| compound | symmetry | case | expt. | functional | remark | result |
|---|---|---|---|---|---|---|
| ordered GaSb₀.₂₅As₀.₇₅ | Cm, #8 | uniaxially strained by +3% along [001] | GaSb0.25As0.75 (alloy, F-43m): band gap = 1.08 eV (film, 300 K, photoemission) | HSE | - | computed minimum vertical band gap 0.289 eV; strain energy 7.757 meV/atom; tension-positive uniaxial stress 3.487 GPa |
| HfSe₃ | P2₁/m, #11 | (001) plane strained biaxially by -1% | - | LDA | doubtful: the gap is so narrow that the bands may be crossed or inverted | computed minimum vertical band gap 0.486 eV |